According to r2SCAN+rVV10 on rev-vdW-DF2 geometries, an ordered monolayer of the aminosilane C16H37NSi (O-H* + R-SiMe2(NMe2) → O-SiMe2R* + HNMe2, R = dodecyl) on hydroxylated monoclinic ZrO₂(1̄11) at a bridging-OH density of 4.5 nm⁻² (2.25 molecules/nm², 1 per cell) (remark: this kind of calculation missed its lab check; such changes were mostly too negative; includes a rearrangement of the surface) has a surface-dipole contribution to the work function change on coating (vacuum-level step, no band bending) of 0.18 eV.
According to BEEF-vdW on rev-vdW-DF2 geometries, an ordered monolayer of the phosphonic acid C8H19O3P (R-PO(OH)2 → RPO3* + H2, R = octyl) on Pt(111) (clean surface) (4.28 molecules/nm², 2 per cell) (remark: this kind of calculation missed its lab check; such changes were mostly too negative) has a work function shift ΔΦ on coating of -1.35 eV.
At the optB88-vdW on rev-vdW-DF2 geometries level, an ordered monolayer of the alkyne C20H38 (R-C≡CH → RCC* + ½ H2, R = octadecyl) on Rh(111) (clean surface) (5.36 molecules/nm², 1 per cell) (remark: this kind of calculation missed its lab check; such changes were mostly too negative; noisy by about 0.05 eV) shows a work function shift ΔΦ on coating of -1.54 eV.
According to rev-vdW-DF2, an ordered monolayer of the amine C12H27N (R-NH2 → RNH2*, R = dodecyl) on uncoated beta-Ga₂O₃(010) (2.91 molecules/nm², 2 per cell) (remark: this kind of calculation missed its lab check; such changes were mostly too negative; includes a rearrangement of the surface) has a surface-dipole contribution to the work function change on coating (vacuum-level step, no band bending) of -1.87 eV.
At the r2SCAN+rVV10 on rev-vdW-DF2 geometries level, an ordered monolayer of the aminosilane C6H17NSi (O-H* + R-SiMe2(NMe2) → O-SiMe2R* + HNMe2, R = ethyl) on fully OH-capped 4H-SiC(0001) surface, one OH per topmost Si (2.04 molecules/nm², 1 per cell) (remark: this kind of calculation missed its lab check; on the hexagonally stacked one of this polytype's two terraces; such changes were mostly too negative; the uncoated slab has two close forms, which differ in work function) shows a surface-dipole contribution to the work function change on coating (vacuum-level step, no band bending) of 0.06 eV.
At the optB88-vdW on rev-vdW-DF2 geometries level, an ordered monolayer of the carboxylic acid C9H18O2 (R-COOH → RCOO* + H*, R = octyl, H* on a surface anion) on bare rutile SnO2(110) (2.33 molecules per nm², 1 per cell) (remark: this kind of calculation missed its lab check; sensitive to the slab's thickness; such changes were mostly too negative) shows a surface-dipole contribution to the work function change on coating (vacuum-level step, no band bending) of -1.94 eV.
According to rev-vdW-DF2, an ordered monolayer of the carboxylic acid C13H23F3O2 (R-COOH → RCOO* + H*, R = 12,12,12-trifluorododecyl, H* on a surface anion) on bare AlN(10-10) (4.32 molecules per nm², 2 per cell) (remark: this kind of calculation missed its lab check; such changes were mostly too negative) has a surface-dipole contribution to the work function change on coating (vacuum-level step, no band bending) of 0.35 eV.
According to r2SCAN+rVV10 on rev-vdW-DF2 geometries, an ordered monolayer of the carboxylic acid C11H5F17O2 (R-COOH → RCOO* + H*, R = 1H,1H,2H,2H-perfluorodecyl, H* on a surface anion) on adsorbate-free hexagonal-phase La₂O₃(0001) (2.49 molecules/nm², 1 per cell) (remark: this kind of calculation missed its lab check; such changes were mostly too negative; includes a rearrangement of the surface) has a surface-dipole contribution to the work function change on coating (vacuum-level step, no band bending) of 0.49 eV.
According to optB88-vdW on rev-vdW-DF2 geometries, an ordered monolayer of the phosphonic acid C12H24F3O3P (R-PO(OH)2 → RPO3H* + ½ H2, R = 12,12,12-trifluorododecyl) on bare (110)-oriented NiAl surface (3.46 molecules/nm², 2 per cell) (remark: this kind of calculation missed its lab check; such changes were mostly too negative; noisy by about 0.05 eV) has a work function shift ΔΦ on coating of -0.54 eV.
According to r2SCAN+rVV10 on rev-vdW-DF2 geometries, an ordered monolayer of the thiol C12H10S (R-SH → RS* + ½ H2, R = biphenyl-4-yl) on Ir(111) (clean surface) (4.49 molecules/nm², 2 per cell) (remark: this kind of calculation missed its lab check; such changes were mostly too negative) has a work function shift ΔΦ on coating of -2.18 eV.